| Crystal | System | Theory | Remark | Minimum formation energy across sites in the -1 charge state (O–H configuration with two electrons trapped nearby) [eV] |
|---|---|---|---|---|
| H interstitial in low-density amorphous InGaZnO4 (5.53 g/cm³) | EF at CBM, ½H2 as reference state, 168-atom structure no. 1 | HISS | a learned potential made the glass; not checked against measurements; includes a lasting rearrangement of the glass | -0.40 |